{"formula": "the gas-phase ligand exchange BBr(CH2CH3)2 + Zn(C2H5)2 → B(CH2CH3)3 + Zn(C2H5)Br", "xc": "ωB97X-D3(BJ)", "B-Br distance (reacting bond in the first reactant) [Å]": 1.94, "B-Br Mayer bond order (reacting bond in the first reactant)": 1.27, "Hirshfeld charge on the B in the first reactant [e]": 0.17, "Zn-C distance (reacting bond in the second reactant) [Å]": 1.96, "Zn-C Mayer bond order (reacting bond in the second reactant)": 0.97, "Hirshfeld charge on the Zn in the second reactant [e]": 0.48}
{"formula": "bare monoclinic HfO2(001)", "case": "surface Hf atom (bonded to 6 O, and to Cl of the adsorbate; 1.1 Å below the adsorbate-free surface's top heavy atom) beside intact adsorbed HfCl4, coverage 0.95 per nm²", "xc": "r²SCAN ΔSCF on r²SCAN+rVV10 geometries", "remark": "its lab check passed, but had no case like this; the surface is metastable, as it has a lower form; partly dissociated, with a bond stretched by over 18%; a bond of the surface opens; less sure for a transition metal in a compound", "core-level Hf 4f7/2 binding-energy shift (relative to the substrate's own line) [eV]": 0.16, "initial-state part of the Hf 4f7/2 shift (relative to the substrate's own line) [eV]": 0.06, "final-state (screening) part of the Hf 4f7/2 shift (relative to the substrate's own line) [eV]": 0.10}
{"formula": "additional ruthenium atom in the amorphous SrTiO₃ matrix", "case": "charge 0, mean over cells", "xc": "PBEsol on r²SCAN geometries", "remark": "not checked against measurements; a learned potential made the glass; a lower path may be missing", "barrier to migrate 10 Å from its lowest site [eV]": 2.85}
{"formula": "a-InGaO (In:Ga = 1:2)", "case": "O atom (bonded to 1 In and 2 Ga; to 3 Ga without the defect; 1.67 Å from the defect) at an O vacancy with two H 3.5 and 4.1 Å away (charge 0; as two H on metals; the missing O was bonded to 1 In and 2 Ga; the metals nearest to the vacant site are Ga at 2.0 Å, In at 2.0 Å, Ga at 2.3 Å, In at 3.0 Å and In at 3.5 Å)", "xc": "r2SCAN", "remark": "such values missed their lab check; a learned potential made the glass", "quadrupole coupling C_Q of ¹⁷O [MHz]": 6.71, "field-gradient asymmetry η": 0.49}
{"formula": "AlN(0001), with three F for every four top Al atoms", "case": "C atom (bonded to 3 H and N; C-N 1.51 Å) of intact adsorbed SiMe3(NMe2), coverage 1.00 per nm²", "xc": "HSE06 ΔSCF on r²SCAN+rVV10 geometries", "remark": "its lab check passed, but had no case like this; the slab has an unscreened polarization field; the slab's own field lowers the top's lines by roughly 0.55 eV against the substrate's; a bond of the surface opens", "core-level C 1s binding energy (from the vacuum level of the adsorbate-free surface, calibrated to one measured line) [eV]": 291.63}
{"formula": "bare Mo(110)", "case": "band of the symmetric C-H stretch of CH3 bonded to C (2 modes per cell) at the reacting site after the step SiH3(NiPr2) → SiH3* + NiPr2*, 1.1 nm² cell", "xc": "PBEsol", "remark": "such values missed their lab check in r2SCAN+rVV10; the product may have lower forms", "harmonic wavenumber (intensity-weighted mean) [cm-1]": 2943}
{"formula": "zinc-blende gallium arsenide", "case": "Te–Si defect pair (Te_As–Si_As), charge 0, Cs symmetry, local vibrational mode: the 3rd highest of 3, mainly a stretch of Ga-Si", "xc": "PBEsol at r²SCAN's lattice", "harmonic wavenumber (64-site cell, one k-point) [cm-1]": 369}
{"formula": "a-InZnO (In:Zn = 1:3)", "case": "Zn atom (bonded to 5 O; to 4 O without the defect; 3.92 Å from the defect) at an O vacancy with one H 2.4 Å away (charge -1; as H on metal; the missing O was bonded to 1 In and 3 Zn; the metals nearest to the vacant site are In at 1.7 Å, Zn at 1.8 Å, Zn at 2.0 Å, Zn at 2.3 Å and In at 3.3 Å)", "xc": "r2SCAN", "remark": "not checked against measurements; a learned potential made the glass; it may ionize in a larger cell; metals trap two of the electrons, and in HSE06 such forms are almost never as stable as charge +1; without the cell's charged background, about 0.2 eV higher per unit of positive charge; with the core hole its sign may differ", "initial-state Zn 1s binding-energy shift (relative to its element's mean in the defect-free film) [eV]": -0.10, "initial-state Zn 1s binding-energy shift (relative to the same atom without the defect) [eV]": 0.08}
{"formula": "CuAu-ordered AlGaAs₂", "sg": "P-4m2, No. 115", "case": "Ir-on-Ga substitution (Ir_Ga), an ordered alloy", "xc": "r2SCAN", "Bader charge of the Ir atom (defect charge +2) [e]": -0.19, "Bader charge of the Ir atom (defect charge +1) [e]": -0.20}
{"formula": "reaction Al(C2H5)(acac)* → Al(acac)* + C2H5* on Al-terminated NiAl(100)", "case": "acac: acetylacetonate", "xc": "harmonic transition-state theory on rev-vdW-DF2", "remark": "this method missed its lab check on barriers; the barrier may be far too high, as the top wasn't joined to the reactant; no saddle, as the path falls straight to the products", "log10 of the forward rate constant in s⁻¹ (200 °C)": 1.8, "log10 of the forward rate constant in s⁻¹ (300 °C)": 3.7, "log10 of the forward rate constant in s⁻¹ (400 °C)": 5.1, "log10 of the backward rate constant in s⁻¹ (300 °C, per site at unit coverages)": 7.0}
{"formula": "reaction Ru(MeCp)2* → Ru(cyclo[C(CH2)CHCHCHCH])(MeCp)* + H* on Ru(0001) precovered with 7.5 NH per nm²", "case": "1.59 nm² cell", "xc": "r²SCAN+rVV10//rev-vdW-DF2", "remark": "the same calculation in rev-vdW-DF2 missed its lab check on clean surfaces' barriers; the layer has a lower arrangement that the search missed; it binds differently on the clean surface", "energy of the transition state less that on the clean surface, both relative to the gas [eV]": 0.87}
{"formula": "Si-O bond breaking by F⁻(aq) in SiGe modeled as a SiH(GeH₃)₂-OH cluster", "case": "3 further explicit waters, etchant at 1 mol/L, associative path", "xc": "ωB97M-V/SMD//B3LYP-D4", "remark": "this method missed its lab check; the change with temperature is unreliable; rough, as its top isn't a saddle", "Gibbs energy barrier at 80 °C (largest rise from the reactants or any minimum reached first) [kJ/mol]": 99.5, "log10 of the Eyring rate per bond in s⁻¹ (80 °C, 1 mol/L of etchant)": -1.9}
{"formula": "rutile tin dioxide", "sg": "P4₂/mnm, No. 136", "case": "Mo-on-Sn substitution (Mo_Sn), net spin 1 μB at charge +1 and 2 μB at charge 0", "xc": "HSE06", "remark": "such values missed their lab check", "relaxation energy (charge +1, from the geometry of charge 0) [eV]": 0.83, "Huang Rhys factor (charge +1, from the geometry of charge 0)": 12, "effective phonon energy (charge +1, along the +1/0 configuration coordinate) [meV]": 64, "relaxation energy (charge 0, from the geometry of charge +1) [eV]": 0.82, "Huang Rhys factor (charge 0, from the geometry of charge +1)": 12, "effective phonon energy (charge 0, along the +1/0 configuration coordinate) [meV]": 62}
{"formula": "the reaction Ir(C2H4)2(Cp)* → Ir(cyclo[CCHCHCHCH])(C2H4)2* + H* on Ir(211) precovered with 7.7 CO per nm²", "case": "1.82 nm² cell", "xc": "rev-vdW-DF2", "remark": "this method missed its lab check on clean surfaces' barriers; the barrier may be far too high, as the top wasn't joined to the reactant; any barrier to entering the layer is left out; no saddle, as the path falls straight to the products", "energy of the proposed path's top relative to the gas-phase reactant [eV]": -0.54}
{"formula": "HfSi(210) surface step from NH₃* + O* to NH₂* + OH* (reaction on the Si-terminated slab, bulk cell b < c < a)", "xc": "optB88-vdW//rev-vdW-DF2", "remark": "the same calculation in rev-vdW-DF2 missed its lab check", "activation barrier from the separately adsorbed reactants [eV]": 1.37}
{"formula": "Ti(NMe2)4 adsorbed on bare θ-TaN(0001), ending in Ta", "case": "coverage 1.12 per nm², intact", "xc": "r²SCAN+rVV10", "remark": "the program warned about an electronic state; the surface is metastable, as it has a lower form; at best metastable, as a reacted form is lower in r2SCAN+rVV10", "net Bader charge on the adsorbate [e]": -0.81, "work function change on adsorption [eV]": -2.07}